{"formula": "PdSe₂ (010)", "sg": "Pa-3", "case": "slab thickness = 12.5 Å", "xc": "PBE", "DOS near EF (about ±0.2 eV) [states/eV per atom]": 0.453}
{"formula": "Ag2CuSb", "sg": "Pmn21", "case": "(100) surface, 9.2 Å film", "xc": "PBE+D3(BJ)", "E_vac − EF [eV]": 4.3}
{"formula": "TiTa3C4", "sg": "Pmmm", "xc": "PBE", "DOS near EF (about ±0.4 eV) [states/eV per atom]": 0.309}
{"formula": "RuAl₂", "sg": "I4/mmm", "case": "neutral antisite Ru on the Al sublattice (RuAl), 27-atom simulation cell", "xc": "rev-vdW-DF2", "calculated electronic gap between occupied and empty levels [eV]": 0.000}